First-principles data

When a Zn atom (bonded to 4 O; 3.34 Å from the defect) at an O vacancy with one H 3.6 Å away (charge -1; as H on metal; the missing O was bonded to 4 Zn; the metals nearest to the vacant site are Zn at 1.6 Å, In at 1.6 Å, Zn at 1.9 Å, Zn at 3.3 Å and Zn at 3.5 Å) in amorphous phase of In-Ga-Zn-O with 1:3:6 cation stoichiometry is calculated with r2SCAN (remark: not checked against measurements; a learned potential made the glass; metals trap two of the electrons, and in HSE06 such forms are almost never as stable as charge +1; without the cell's charged background, about 0.2 eV higher per unit of positive charge; with the core hole its sign may differ), the ΔE_B(Zn 1s, initial state) with respect to the pristine-film Zn average is -0.35 eV and the initial-state Zn 1s core-level binding energy shift relative to the same atom in the defect-free structure is -0.05 eV.
When C4F6 (hexafluorobutadiene) adsorbed on bare Cu(100) (0.99 intact molecules per nm²) is calculated with vdW-DF2 (remark: the same calculation in r2SCAN+rVV10 missed its lab check), the binding energy to the surface (negative if bound) is -0.33 eV.
When an In atom (bonded to 6 O; 3.91 Å from the defect) at interstitial H (charge +1; as a hydroxyl; nearest metals Zn at 2.2 Å, In at 2.6 Å, In at 2.7 Å, In at 2.7 Å and In at 2.9 Å) in amorphous In-Zn oxide (In:Zn = 1:1) is calculated with HSE06 on r²SCAN geometries (remark: such values missed their lab check, which had only other elements; a learned potential made the glass), the ¹¹⁵In nuclear quadrupole coupling constant (C_Q) is 290 MHz.
We ran HSE06-D3(BJ)//r²SCAN+rVV10 on the etch step (*Ge)2(*GeH)Si(OH) + H2O(g) → (*Ge)(*GeH)Si(OH)2 + *GeH (H2O breaking the Si-Ge back bond) on Si0.5Ge0.5(100) surface with OH on the Si atom and H on the Ge atom of every dimer, on alternating sides of the dimer row (reacting Si: initial d(Si-O) = 1.66 Å, d(Si-Ge) = 2.38, 2.39, 2.46 Å, 2.39 Å bond broken, 1.22 nm² supercell) (remark: r2SCAN+rVV10 missed its lab check on barriers; one random arrangement of the alloy) and found that its forward barrier from the adsorbed state is 1.54 eV, its ΔE_TS vs. isolated reactants is 0.92 eV and its reverse barrier is 1.21 eV.
We ran PBEsol on the band of the bend of OH bonded to Si (mixed with the Si-O stretch of OH bonded to Si; motion of the slab's own bonds; 2 modes per cell) at the reacting site before the step O-H* + SiMe2(NMe2)2 → O-SiMe(NMe2)2* + CH4 on OH-terminated α-cristobalite SiO2(101) with 4.9 single Si-OH groups per nm² (A_cell = 1.6 nm²) (remark: not checked against measurements; rough, from few k-points) and found that its IR intensity per cell summed over both in-plane directions is 230 km/mol.
When the band of the Al-O stretch of OH bonded to Al (mixed with the motion of the slab's own bonds; one mode per cell) at the reacting site after the step O-H* + Hf(NMe2)4 → O-Hf(NMe2)3* + HNMe2 on OH/H-terminated AlN(10-10) (one OH on each surface Al, one H on each surface N) (A_cell = 0.9 nm²) is calculated with r²SCAN+rVV10 (remark: the product may have lower forms), the d_avg of the bonds involved in the stretching mode is 1.735 angstrom.
When rutile TiO2 with 1 Dy for Ti and 1 interstitial H in 16 formula units (lowest arrangement found, stress-free, space group P1, the ideal rutile cell's axes a ≤ b) is calculated with LDA (remark: not checked against measurements; the rutile cell can't hold a distortion that may lower it), the cell parameter a is 4.532 angstrom, the unit-cell dimension b is 4.629 angstrom, the unit-cell dimension c is 2.961 angstrom, the V/f.u. is 31.05 Å3 and the maximum angular distortion of the unit cell from 90° is 0.8 °.
When an O atom (neighbours Ga at 1.83 Å (which has 4 O), Zn at 1.92 Å (4 O), In at 2.09 Å (6 O)) in amorphous In-Ga-Zn oxide (In:Ga:Zn = 1:1:4) (defect-free, quenched sample 6) is calculated with LAK ΔSCF on r²SCAN geometries (remark: not checked against measurements; a learned potential made the glass), the E_B(O 1s) − ⟨E_B(O 1s, defect-free film)⟩ is 0.42 eV.